Simulation summary

compound; system; functional; remark; A_iso(¹⁷⁷Hf) [MHz]; ¹⁷⁷Hf dipolar HFC A_dip (A∥ = A_iso + 2A_dip) [MHz]
ferroelectric orthorhombic HfO2; fluorine-yttrium pair (F_O–Y_Hf), charge +1, spin 1/2, on the O site with 3 Hf at a mean 2.10 Å, about C1 symmetry, nucleus: Hf with 7 O at 2.09 to 2.23 Å, 2.12 Å from the atom with the most spin; DD-PBE0 on HSE06 geometries; "the electron may be partly the host's own; the isotropic part lacks core polarization"; -18.0; -0.61